First-principles data

Calculations on Nb_i diffusion in B2 Hf1 (#191) with optB86b-vdW on r²SCAN geometries (remark: not checked against measurements; may not be converged with the cell's size) yield a solution energy at the highest saddle point, relative to bulk Nb of 15.74 eV. Calculations on Cr_i diffusion in B2 Ti1 (#191) with r²SCAN (remark: not checked against measurements; may not be converged with the cell's size) yield a solution energy at the highest saddle point, relative to bulk Cr of 10.31 eV. Calculations on Rh_i diffusion in Ta (#229) with optB86b-vdW on r²SCAN geometries (remark: not checked against measurements) yield a solution energy at the highest saddle point, relative to bulk Rh of 3.03 eV.